DFT results

compound  space group  system  functional  remark  formation energy E_f [eV]
Sc4PtAu3  Pmmm, orthorhombic  neutral point defect Au_Sc (next to 6 Au, 2 Pt and 6 Sc), 32-site supercell, all Δμ = 0 relative to the elemental phases  r2SCAN+SOC  doubtful: it includes the strain energy of another functional's geometry  0.21
Mg2Pb2SnS5  R3m, rhombohedral  neutral point defect v_Mg (site 1 of 2), 30-site supercell, all Δμ = 0 relative to the elemental phases  r2SCAN+SOC  doubtful: it includes the strain energy of another functional's geometry  3.11
K2NaGaI4  P2/m, monoclinic  neutral point defect Ga_I (next to 2 Ga, 3 K and 1 Na), 32-site supercell, all Δμ = 0 relative to the elemental phases  DFT-r2SCAN  -  4.36
TiMo3STe7  Pm, monoclinic  neutral point defect Mo_Te (site 4 of 7), 24-site supercell, all Δμ = 0 relative to the elemental phases  rVV10  -  3.75
MgSn2O3  Pmmn, orthorhombic  neutral point defect Mg_i, 24-site supercell, all Δμ = 0 relative to the elemental phases  rev-vdW-DF2  doubtful: it includes the strain energy of another functional's geometry  -0.81
NaTaOCl4  -  neutral Na vacancy in a sheet, 28-atom cell, from the pure elements  PET-OMat-S+D3(BJ) (machine-learned potential)  -  3.38
Al2Si2O7  P21/c, monoclinic  neutral point defect Si_Al, 44-site supercell, all Δμ = 0 relative to the elemental phases  DFT-HSE06  doubtful: it includes the strain energy of another functional's geometry  4.67
HfPd2In  P4/mmm  neutral In-on-Pd antisite, 32-atom cell, from the pure elements  MS-PBEl  doubtful: it includes the strain energy of another functional's geometry  1.54